Simulation summary

Q: What does PET-OMat-S (machine-learned potential) give for YPd2AgGa2 (space group P-3m1)?
A: The arithmetic mean of the Voigt and Reuss shear moduli is 30.35 GPa, the modulus of elasticity (Hill average) is 82.43 GPa, the elastic stiffness constant C11 is 172.2 GPa, the elastic stiffness constant C12 is 88.48 GPa, the elastic stiffness constant C13 is 72.34 GPa and the elastic stiffness constant C33 is 102.3 GPa.

Q: What does GGA-PBEsol give for NaSrP (space group F-43m)?
A: The arithmetic mean of the Voigt and Reuss shear moduli is 19.45 GPa, the modulus of elasticity (Hill average) is 49.18 GPa, the elastic stiffness constant C11 is 68.86 GPa, the elastic stiffness constant C12 is 17.70 GPa and the elastic stiffness constant C44 is 16.18 GPa.

Q: What does r²SCAN give for MgRuPb2O6 (space group C2/m) (remark: doubtful)?
A: The arithmetic mean of the Voigt and Reuss shear moduli is 59.20 GPa, the modulus of elasticity (Hill average) is 155.7 GPa, the polycrystalline Poisson's ratio ν (Hill average) is 0.315, the longitudinal wave velocity of the polycrystalline aggregate is 5.057 km s⁻¹, the aggregate shear-wave velocity V_S is 2.626 km s⁻¹ and the elastic Debye temperature θ_D is 379.1 K.

Q: What does PET-OMAD-S (machine-learned potential) give for Ta2NbV2N5 (space group P3m1)?
A: The arithmetic mean of the Voigt and Reuss shear moduli is 212.5 GPa, the modulus of elasticity (Hill average) is 519.2 GPa, the elastic stiffness constant C11 is 568.6 GPa, the elastic stiffness constant C12 is 164.5 GPa, the elastic stiffness constant C13 is 151.1 GPa and the elastic stiffness constant C33 is 741.7 GPa.

Task: estimate the PET-MAD-S 1.6 (machine-learned potential) result for V2WGe2Si4 (space group C222).
Answer: arithmetic mean of the Voigt and Reuss shear moduli 144.4 GPa, modulus of elasticity (Hill average) 340.0 GPa, polycrystalline Poisson's ratio ν (Hill average) 0.177, longitudinal wave velocity of the polycrystalline aggregate 6.996 km s⁻¹, aggregate shear-wave velocity V_S 4.383 km s⁻¹ and elastic Debye temperature θ_D 606.1 K

Task: estimate the PET-MAD-S 1.6 (machine-learned potential) result for In3Ga2AsBi4 (space group Imm2).
Answer: arithmetic mean of the Voigt and Reuss shear moduli 21.71 GPa, modulus of elasticity (Hill average) 55.28 GPa, polycrystalline Poisson's ratio ν (Hill average) 0.273, longitudinal wave velocity of the polycrystalline aggregate 3.182 km s⁻¹, aggregate shear-wave velocity V_S 1.778 km s⁻¹ and elastic Debye temperature θ_D 182.4 K

Q: What does MACE-MPA-0 (machine-learned potential) give for TiAuAl (space group P-62m)?
A: The arithmetic mean of the Voigt and Reuss shear moduli is 50.26 GPa, the modulus of elasticity (Hill average) is 134.4 GPa, the elastic stiffness constant C11 is 204.4 GPa, the elastic stiffness constant C12 is 113.0 GPa, the elastic stiffness constant C13 is 111.2 GPa and the elastic stiffness constant C33 is 166.2 GPa.

Q: What does SevenNet-0+D3(BJ) (machine-learned potential) give for TlNbO4 (space group P2/c)?
A: The arithmetic mean of the Voigt and Reuss shear moduli is 36.47 GPa, the modulus of elasticity (Hill average) is 100.2 GPa, the polycrystalline Poisson's ratio ν (Hill average) is 0.373, the longitudinal wave velocity of the polycrystalline aggregate is 4.828 km s⁻¹, the aggregate shear-wave velocity V_S is 2.172 km s⁻¹ and the elastic Debye temperature θ_D is 310.7 K.

Q: What does rigid-ion Morse (force field) give for SrAl2TiO6 (space group R-3)?
A: The arithmetic mean of the Voigt and Reuss shear moduli is 50.18 GPa, the modulus of elasticity (Hill average) is 129.6 GPa, the elastic stiffness constant C11 is 283.0 GPa, the elastic stiffness constant C12 is 109.0 GPa, the elastic stiffness constant C13 is 43.69 GPa and the elastic stiffness constant C33 is 107.9 GPa.

Q: What does GGA-PBEsol give for Cu2HgIn2Se4S (space group Cm)?
A: The arithmetic mean of the Voigt and Reuss shear moduli is 21.06 GPa, the modulus of elasticity (Hill average) is 56.75 GPa, the Γ-point frequency of the computational cell's topmost phonon branch is 291.9 1/cm, the formation energy referenced to the Cm phases of Cu2HgIn2S5 and Cu2HgIn2Se5 is -0.641 meV atom⁻¹, the polycrystalline Poisson's ratio ν (Hill average) is 0.347 and the longitudinal wave velocity of the polycrystalline aggregate is 3.808 km s⁻¹.

Q: What does GGA-PBEsol give for chalcopyrite MgSiP2 (space group I-42d)?
A: The arithmetic mean of the Voigt and Reuss shear moduli is 31.98 GPa, the modulus of elasticity (Hill average) is 84.10 GPa, the elastic stiffness constant C11 is 123.8 GPa, the elastic stiffness constant C12 is 54.71 GPa, the elastic stiffness constant C13 is 65.43 GPa and the elastic stiffness constant C33 is 78.34 GPa.

Q: What does N12 give for NaBaTeF (space group P4/nmm)?
A: The arithmetic mean of the Voigt and Reuss shear moduli is 17.04 GPa, the modulus of elasticity (Hill average) is 43.59 GPa, the elastic stiffness constant C11 is 61.46 GPa, the elastic stiffness constant C12 is 16.31 GPa and the elastic stiffness constant C13 is 25.21 GPa.

Q: What does GGA-PBEsol give for Ba2RuInO6 (space group Fm-3m) (remark: not the ground state)?
A: The arithmetic mean of the Voigt and Reuss shear moduli is 81.29 GPa, the modulus of elasticity (Hill average) is 207.5 GPa, the elastic stiffness constant C11 is 278.1 GPa, the elastic stiffness constant C12 is 92.66 GPa, the elastic stiffness constant C44 is 74.45 GPa and the maximum site-projected spin moment is 1.616 μ_B.

Q: What does PET-OMat-S (machine-learned potential) give for MgNi2In (space group P4/mmm)?
A: The arithmetic mean of the Voigt and Reuss shear moduli is 37.00 GPa, the modulus of elasticity (Hill average) is 99.56 GPa, the elastic stiffness constant C11 is 171.3 GPa, the elastic stiffness constant C12 is 46.34 GPa, the elastic stiffness constant C13 is 102.1 GPa and the elastic stiffness constant C33 is 122.5 GPa.

Task: estimate the GGA-PBEsol result for Sr2ZrTiO6 (space group C2/m).
Answer: arithmetic mean of the Voigt and Reuss shear moduli 65.05 GPa, modulus of elasticity (Hill average) 173.1 GPa, polycrystalline Poisson's ratio ν (Hill average) 0.330, longitudinal wave velocity of the polycrystalline aggregate 6.924 km s⁻¹ and aggregate shear-wave velocity V_S 3.485 km s⁻¹

Q: What does SevenNet-0 (machine-learned potential) give for Hf2Zr2CN3 (space group P-3m1)?
A: The arithmetic mean of the Voigt and Reuss shear moduli is 103.0 GPa, the modulus of elasticity (Hill average) is 272.1 GPa, the elastic stiffness constant C11 is 396.2 GPa, the elastic stiffness constant C12 is 191.2 GPa, the elastic stiffness constant C13 is 169.5 GPa and the elastic stiffness constant C33 is 435.2 GPa.